DFT results

| compound | space group | system | functional | remark | energy of formation [eV] |
|---|---|---|---|---|---|
| KLaO₂ | P6₃/mmc, no. 194 | neutral point defect V_O, 32-atom cell, from the pure elements | AM05 | doubtful: it includes the strain energy of another functional's geometry | 6.31 |
| BaMg₂PtSi | I4mm, no. 107 | neutral point defect Siᵢ, 25-atom cell, from the pure elements | DFT (PBEsol) | - | 0.67 |
| NaSrCuF₆ | P312, no. 149 | neutral point defect V_F, 27-atom cell, from the pure elements | SevenNet-l3i5 (machine-learned potential) | - | 1.80 |
| Ti₂WNi | P4/mmm, no. 123 | neutral point defect Ni_Ti, 32-atom cell, from the pure elements | hybrid DFT (HSE06) | doubtful: it includes the strain energy of another functional's geometry | 1.15 |
| In₂Ga₂P₃As | Pm, no. 6 | neutral point defect Ga_P (site 3 of 6), 32-atom cell, from the pure elements | DFT (r2SCAN) | doubtful | 2.24 |
| Hf₄GeSi | I422, no. 97 | neutral point defect V_Hf, 24-atom cell, from the pure elements | PET-OMAD-S (machine-learned potential) | - | 3.30 |
| Sr₂HfSnO₆ | P2₁/c, no. 14 | neutral point defect Sn_Sr, 40-atom cell, from the pure elements | hybrid DFT (HSE06) | doubtful: it includes the strain energy of another functional's geometry | 4.99 |
| Hf2Ta3Mo3C8 | P1 | neutral Ta-on-Hf antisite (site 1 of 2), 32-atom cell, from the pure elements | DFT (PBEsol) | - | 0.64 |
| Ru₅Co | R32, no. 155 | neutral point defect V_Co, 24-atom cell, Ru-rich | hybrid DFT (HSE06) | doubtful: it includes the strain energy of another functional's geometry | 2.85 |
| PdZn8 | I4/mmm | neutral H interstitial, 27-atom cell, Zn-rich | DFT (PBEsol) | - | 1.03 |
| BaCa3Al8 | Cm | neutral Al vacancy (site 1 of 6), 36-atom cell, from the pure elements | hybrid DFT (HSE06) | doubtful: it includes the strain energy of another functional's geometry | 0.92 |
| Ta₂Mn₃Ge | R3̄m, no. 166 | neutral point defect V_Ge, 24-atom cell, from the pure elements | hybrid DFT (HSE06) | doubtful: it includes the strain energy of another functional's geometry | 3.01 |
| cubic double perovskite Ba₂UZnO₆ | - | neutral point defect U_Ba, 40-atom cell, from the pure elements | MACE-MPA-0+D3(BJ) (machine-learned potential) | - | 1.15 |
| Mn₂PtNi₉ | Cmmm, no. 65 | neutral point defect Pt_Ni (site 4 of 4), 24-atom cell, from the pure elements | TM | doubtful: it includes the strain energy of another functional's geometry | -0.20 |
| PtCu₆Zn | P4/mmm, no. 123 | neutral point defect V_Zn, 32-atom cell, from the pure elements | r2SCAN+SOC | - | 1.59 |
| Mg₃MnN₃ | Cmcm, no. 63 | neutral point defect V_Mn, 28-atom cell, from the pure elements | hybrid DFT (HSE06) | - | 5.32 |